DFT results

[r2SCAN with semicore states] a-InGaZnO4 (cooling rate 270 K/ps), O atom (bonded to 1 In and 2 Ga at 1.93 to 2.18 Å), no defects, quench #1 (remark: such values missed their lab check; a learned potential made the glass): ¹⁷O quadrupole coupling constant (C_Q) = 4.33 MHz